hexafluorobutadiene adsorbed on Si0.5Ge0.5(100)-(2×1), with one H on each dimer atom, coverage 0.82 per nm², intact by r2SCAN+rVV10 (remark: one random arrangement of the alloy; at best metastable, as a reacted form is lower in r2SCAN+rVV10) -> minimum nonbonded F(ads)···Ge(surf) distance 3.37 Å